Calculated properties

Crystal	Case	Method	Remark	Result
amorphous indium gallium oxide with an atomic In:Ga ratio of 3:1	O atom (bonded to 3 In at 2.09 to 2.14 Å), defect-free, quenched sample 6	HSE06 on r²SCAN geometries	such values missed their lab check; a learned potential made the glass	NQCC C_Q for ¹⁷O 5.55 MHz
gas-phase dissociation NbCl4(OiPr) → NbCl3(OiPr) + Cl	-	PBE0-D3(BJ)//ωB97X-D3(BJ)	not checked against measurements	BDE(0 K) 3.21 eV
transition state of the gas-phase protolysis Ir(CH2CHCHCH2)Cp + HI → Ir(CH2CHCHCH2)I + CpH	singlet path	ωB97X-D3(BJ)	-	breaking Ir–C bond length 2.20 Å; Ir–C Mayer BO (bond being broken) 1.87; breaking H–I bond length 2.43 Å; H–I Mayer BO (bond being broken) 0.23; distance between the Ir and I atoms of the bond being made 3.90 Å; MBO(Ir···I) for the bond being formed 0.12
adsorbate-free W(110)	surface W atom (bonded to 10 W, and to 2 C of the adsorbate; level with the adsorbate-free surface's top heavy atom) beside intact adsorbed (2,4-dimethylpentadienyl)(ethylcyclopentadienyl)ruthenium, coverage 0.88 per nm²	r²SCAN on r²SCAN+rVV10 geometries	partly dissociated, with a bond stretched by over 18%	ground-state QTAIM charge of W 0.34 e; q_Bader(W) with the core hole (hole charge included) -0.26 e
Mn-doped GaAs (F-43m, 6.9×10²⁰ cm⁻³, 3.12% of Ga sites substituted)	periodic array of neutral dopants, at the undoped r2SCAN lattice, site symmetry -43m, no spin-orbit coupling	TASK on r²SCAN geometries	not checked against measurements	impurity potential seen by holes 0.27 eV from E_V at a crystal momentum transfer of 0.55 Å⁻¹ (rms matrix element × V_cell) 97 eV Å³
the reactant complex of the gas-phase ligand exchange Ta(CH3)3Cl2 + Ga(CH3)3 → Ta(CH3)4Cl + Ga(CH3)2Cl	singlet	ωB97X-D3(BJ)	-	d(Ga–Cl) for the bond formed by the reaction 2.35 Å; Ga-Cl Mayer bond order (bond formed by the reaction) 0.49
amorphous indium zinc oxide with an atomic In:Zn ratio of 1:5	Zn atom (neighbours O at 1.92, 1.95 and 2.00 Å; H at 1.63 Å; nearest metal Zn at 2.64 Å; 1.63 Å from the defect) at interstitial H (charge -1; as H on metal; nearest metals Zn at 1.6 Å, Zn at 1.7 Å, Zn at 2.9 Å, Zn at 3.2 Å and Zn at 3.2 Å)	DFT-r2SCAN	not checked against measurements; a learned potential made the glass; usually not the lowest form at this charge; includes a lasting rearrangement of the glass; without the cell's charged background, about 0.2 eV higher per unit of positive charge; with the core hole its sign may differ	initial-state chemical shift of the Zn 1s binding energy from its mean in the defect-free film 0.27 eV; defect-induced initial-state shift in the Zn 1s binding energy of the same atom 0.12 eV
amorphous In-Ga-Zn oxide (In:Ga:Zn = 1:2:1)	Zn atom (bonded to 4 O; 3.52 Å from the defect) at an O vacancy (charge 0; the missing O was bonded to 2 Ga and 2 Zn; nearest metals Ga at 1.3 Å, Zn at 1.8 Å, Zn at 2.0 Å, Ga at 2.4 Å and Ga at 3.2 Å)	DFT-r2SCAN	such values missed their lab check; a learned potential made the glass; includes a lasting rearrangement of the glass	⁶⁷Zn quadrupolar coupling constant C_Q 12.2 MHz; asymmetry parameter η of the electric field gradient tensor 0.84